DFT results

## TaNbO5 in Pmc21
DFT-PBEsol results
remark: doubtful: it includes the strain energy of another functional's geometry
Ta2O5–Nb2O5 mixing energy (Pbam endmembers as reference): 1.103 meV/atom

## Ta3NbO10 in Pm
r2SCAN+rVV10 results
remark: doubtful: it includes the strain energy of another functional's geometry
Ta2O5–Nb2O5 mixing energy (Pbam endmembers as reference): 0.774 meV/atom